Q: What does LAK give for trigonal Ag3Co5 (P3m1, trigonal)?
A: The N(E) within ~0.4 eV of EF is 0.646 states/eV per atom, the degree of spin polarisation around EF is -62.74 % and the largest on-site spin moment is 2.105 Bohr magnetons.

Task: estimate the DFT (PBEsol) result for the point defect Mg(Ba) in cubic perovskite barium zirconate (1-in-8 replacement).
Answer: energy of substitution 2.47 eV

Q: What does hybrid DFT (HSE06) give for the (010) surface of Cs2AgVS4 (Fddd) (13.9 Å film)?
A: The calculated band gap is 2.01 eV.

Q: What does MS0 give for the (110) facet of cubic CrMoV2 (Fm-3m, cubic) (slab thickness = 10.5 Å)?
A: The N(E) within ~0.2 eV of EF is 1.024 states/eV per atom.

Task: estimate the DFT (r2SCAN) result for Ag substituting for In in Ni3In (P63/mmc) (1 in 6).
Answer: energy of substitution 1.44 eV

Task: estimate the DFT (PBEsol) result for the (100) facet of tetragonal Ta2ZrHfSi2 (I4mm, tetragonal) (slab thickness = 9.5 Å).
Answer: γ_surf 2.65 J/m2

Task: estimate the BLYP result for the (10-11) facet of hexagonal Ni2Mo (P6/mmm, hexagonal) (slab thickness = 10.2 Å).
Answer: E_vac − EF 4.45 eV

Q: What does hybrid DFT (HSE06) give for the (11-20) surface of CsMnBiCl6 (P312) (6.8 Å film)?
A: The largest on-site spin moment is 4.465 Bohr magnetons.